Simulation summary

GdAc4S5 in I4/m, No. 87; r2SCAN+rVV10; largest atomic moment 7.04 μB; magnetisation 0.31 T; size of the spin polarisation at Fermi level 0.0 %; lead of parallel spins over the best other order 13 meV per magnetic atom
Ag2ZnCl6 in C2/m; r2SCAN+rVV10; largest atomic moment 0.37 μB; magnetisation 0.00 T; lead of parallel spins over the best other order -15 meV per magnetic atom
Mn2Fe2N in P4/mmm, No. 123; r2SCAN; largest atomic moment 3.08 μB; magnetisation 2.46 T; size of the spin polarisation at Fermi level 40 %; lead of parallel spins over the best other order 57 meV per magnetic atom
ThCuSi in P-6m2, No. 187; r2SCAN; largest atomic moment 0.17 μB; magnetisation 0.11 T; size of the spin polarisation at Fermi level 34 %; lead of parallel spins over the best other order 24 meV per magnetic atom
SrMnAsF in P4/nmm, No. 129; r2SCAN; largest atomic moment 3.93 μB; magnetisation 0.00 T; lead of parallel spins over the best other order -479 meV per magnetic atom
La2ReO5(CN) in Pm, No. 6; r2SCAN+rVV10; largest atomic moment 0.63 μB; magnetisation 0.00 T; lead of parallel spins over the best other order -118 meV per magnetic atom
Cu2BeF6 in Pnma, No. 62; PBEsol; largest atomic moment 0.61 μB; magnetisation 0.00 T; lead of parallel spins over the best other order -108 meV per magnetic atom
WO in Pm-3m, No. 221; r2SCAN (remark: the magnetic order is undecided); largest atomic moment 0.18 μB; magnetisation 0.00 T; size of the spin polarisation at Fermi level 0.0 %; lead of parallel spins over the best other order 0.0 meV per magnetic atom
BaCrSe2 in Pmmn, No. 59; r2SCAN (remark: the magnetic order is undecided); largest atomic moment 3.49 μB; magnetisation 0.42 T; size of the spin polarisation at Fermi level 100 %; lead of parallel spins over the best other order 1 meV per magnetic atom
Co3IrN in Pm-3m, No. 221; r2SCAN; largest atomic moment 1.74 μB; magnetisation 1.41 T; size of the spin polarisation at Fermi level 81 %; lead of parallel spins over the best other order 67 meV per magnetic atom
LiYRh4 in R-3m; r2SCAN (remark: the magnetic order is undecided); largest atomic moment 0.10 μB; magnetisation 0.01 T; size of the spin polarisation at Fermi level 21 %; lead of parallel spins over the best other order 1 meV per magnetic atom